Computed values

Calculations on rhombohedral Li8PbO6 in R-3, No. 148 with harmonic phonons in HSE06 (as a correction to r²SCAN's) yield a HSE06 mean phonon frequency ⟨ω⟩ of 389 cm-1, a zero-point vibrational energy calculated with HSE06 of 72.3 meV per atom, a HSE06-calculated lowest vibrational frequency among modes that double the unit cell (negative for an unstable mode) of 81 cm-1, a highest HSE06 phonon frequency of 731 cm-1, a HSE06 rms displacement of Li along one axis at 0 K of 0.083 Å and a Li mean force constant ⟨F⟩ from HSE06 of 83 N/m.
With harmonic phonons in HSE06 (as a correction to r²SCAN's), we obtain for phenakite-type Li2MoO4 a HSE06 mean phonon frequency ⟨ω⟩ of 408 cm-1, a zero-point vibrational energy calculated with HSE06 of 75.8 meV per atom, a HSE06-calculated lowest vibrational frequency among modes that double the unit cell (negative for an unstable mode) of 40 cm-1, a highest HSE06 phonon frequency of 958 cm-1, a HSE06 rms displacement of O along one axis at 0 K of 0.0645 Å and an O mean force constant ⟨F⟩ from HSE06 of 276 N/m.
With harmonic phonons in HSE06 (as a correction to r²SCAN's, with PBEsol+U's Born charges), we obtain for trigonal SrRu2O6 in P-31m, No. 162 a HSE06 mean phonon frequency ⟨ω⟩ of 368 cm-1, a zero-point vibrational energy calculated with HSE06 of 68.5 meV per atom, a HSE06-calculated lowest vibrational frequency among modes that double the unit cell (negative for an unstable mode) of 55 cm-1, a highest HSE06 phonon frequency of 707 cm-1, a HSE06 rms displacement of O along one axis at 0 K of 0.056 Å and an O mean force constant ⟨F⟩ from HSE06 of 216 N/m.
With harmonic phonons in HSE06 (as a correction to r²SCAN's), we obtain for rhombohedral Sc6WO12 in R-3, No. 148 a HSE06 mean phonon frequency ⟨ω⟩ of 380 cm-1, a zero-point vibrational energy calculated with HSE06 of 70.6 meV per atom, a HSE06-calculated lowest vibrational frequency among modes that double the unit cell (negative for an unstable mode) of 77 cm-1, a highest HSE06 phonon frequency of 863 cm-1, a HSE06 rms displacement of O along one axis at 0 K of 0.0545 Å and an O mean force constant ⟨F⟩ from HSE06 of 218 N/m.